Calculated properties

HfZrMn₄ (F4̄3m, No. 216), uniaxial [110] strain of +1%, laterally clamped by HSE06 => near-Fermi-level density of states (DOS, window half-width ≈ 0.2 eV) 0.695 states/eV per atom, near-EF spin polarization -38.46 %, largest atomic spin magnetic moment 3.837 μ_B
CdY₂Ag (P4/mmm, No. 123), +2.4% isotropic strain within the (001) plane by PBEsol (remark: doubtful: differences from other cells or methods may come from unequal k-meshes, smearings or other settings; without LO-TO splitting) => maximum zone-center phonon frequency (no LO-TO splitting) 151 1/cm
AgAlO2 (P63/mmc), +1.5% uniaxial strain along [1-100] by PBEsol => elastic strain energy 1.881 meV/atom, applied uniaxial stress (σ > 0 for tension) 3.913 GPa
ZrTiTe₄ (P2/m, No. 10), +1.2% isotropic strain within the (100) plane by r2SCAN+D3(BJ) => lowest ω_opt(Γ) (< 0 if imaginary) 75.01 1/cm
ZrIrCoAl (F4̄3m, No. 216), -1.2% isotropic strain within the (001) plane by PBEsol+DMFT => maximum dynamically screened moment of a d shell in the paramagnetic state 0.727 μ_B, maximum instantaneous local moment of a d shell 1.527 μ_B, quasiparticle mass enhancement 1/Z 2.292
Cs₂SeI₄ (I4/mmm, No. 139) by PBEsol => volume per atom 49.6 Å³/atom
C2INO (P-1), on the lattice of C2BrNO by r2SCAN+D3(BJ) => lowest ω_opt(Γ) (< 0 if imaginary) 37.73 1/cm
Te4As3PI4 (P3m1), +2.4% uniaxial strain along [1-100] by rVV10 => volume per atom 32.7 Å³/atom
CdZn₂In₂O₆ (R3m, No. 160), at a pressure of 10 GPa by LDA+U => calculated direct band gap 0.825 eV
ScAg3As2O8 (C2/m) by HSE06 => smallest first-neighbour distance of scandium 2.092 Å, longest Sc bond length in the first coordination shell 2.122 Å
Cd₂Mg₃ZnO₆ (P1, No. 1) by r2SCAN => CBM effective mass 0.28 m₀
TiAg (Pmma, No. 51), +2.4% isotropic strain within the (010) plane by PET-OMat-S (machine-learned potential) => elastic strain energy 4.850 meV/atom, mean biaxial stress (tension positive) 2.208 GPa
CaAl₂SiSn (P3m1, No. 156), cell parameters taken from SrAl₂SiSn by r2SCAN => near-Fermi-level density of states (DOS, window half-width ≈ 0.2 eV) 0.159 states/eV per atom, direction-averaged ωp 2.074 eV, Drude plasma frequency for light polarized in the basal plane 2.409 eV, ħω_p,c 1.139 eV, ρ × λ (directional average) 60.41 10⁻¹⁶ Ω m², product of resistivity and electron mean free path in the ab plane 46.93 10⁻¹⁶ Ω m²
Li₂HfWO₆ (R3̄, No. 148) by HSE06 => lowest ω_opt(Γ) (< 0 if imaginary) 110.9 1/cm
RbNaCd₂P₂ (P4mm, No. 99) by r2SCAN+D4 => volume per atom 25.7 Å³/atom
MoFe₃Si₂ (P4/mmm, No. 123) by SCAN => near-Fermi-level density of states (DOS, window half-width ≈ 0.2 eV) 0.404 states/eV per atom